crystal	system	theory	remark	energy of the saddle point relative to the starting site, without zero-point energy [eV]
outward diffusive transport of C at the mixed Ni–Si termination of NiSi(010)	axes b < a < c, 1.7 C atoms/nm², from its most stable site 2.15 to 4.3 Å deep to that up to 2.15 Å deep	BEEF-vdW on rescaled rev-vdW-DF2 geometries	not checked against measurements; metastable, as a structure with a displaced host atom lies lower; the saddle leads to a state with a displaced host atom; not the effective barrier, as the route passes a lower minimum that would trap the atom	0.33
N out-diffusion at the Si-terminated tetragonal MoSi₂(112) surface	the most weakly bound atom of an adsorbed layer of 4.8 N atoms/nm² (4 per cell), with the others left on the surface, from its most stable site 2.15 to 4.3 Å deep to that up to 2.15 Å deep	r2SCAN+rVV10 on rescaled rev-vdW-DF2 geometries	not checked against measurements; not the effective barrier, as the route passes a lower minimum that would trap the atom	0.54
F out-diffusion at the Ir(111) surface	the most weakly bound atom of an adsorbed layer of 5.2 F atoms/nm² (3 per cell), with the others left on the surface, from its most stable site 2.15 to 4.3 Å deep to that on the surface	r2SCAN+rVV10 on rescaled rev-vdW-DF2 geometries	not checked against measurements; metastable, as a structure with a displaced host atom lies over 1 eV lower; the saddle leads to a state with a displaced host atom; the saddle leads to a state with another adatom moved; not the effective barrier, as the route passes a lower minimum that would trap the atom	-0.01
inward transport of atomic sulfur at the ScSi (010) facet terminated by scandium	axes c < a < b, 1.7 S atoms/nm², from its most stable site up to 2.15 Å deep to that 2.15 to 4.3 Å deep	r2SCAN+rVV10 on rescaled rev-vdW-DF2 geometries	not checked against measurements; run without spin, though it may be magnetic; metastable, as a structure with a displaced host atom lies over 1 eV lower; a whole plane shifted sideways, so it may depend on the slab's size; a lower route may have been missed; the saddle leads to a state with a displaced host atom; not the effective barrier, as the route passes a lower minimum that would trap the atom	0.02